Task: estimate the BEEF-vdW result for rock-salt LaS (space group Fm-3m).
Answer: TO phonon at Γ 248 cm⁻¹

Q: What does B3LYP give for spinel ZnCr2S4 (space group Fd-3m) (remark: the highest polar mode's)?
A: The TO phonon at Γ is 359 cm⁻¹.

Q: What does optB88-vdW give for rock-salt EuTe (space group Fm-3m)?
A: The TO phonon at Γ is 115 cm⁻¹.
In experiments on it, the zone-centre TO phonon is 111.7 cm⁻¹ (2 K, IR measurements).

Q: What does BLYP give for bromellite (BeO) (remark: the highest polar mode's)?
A: The TO phonon at Γ is 686 cm⁻¹.
Measurements on it find a zone-centre TO phonon of 702 cm⁻¹ (infrared Lorentz oscillator parameter).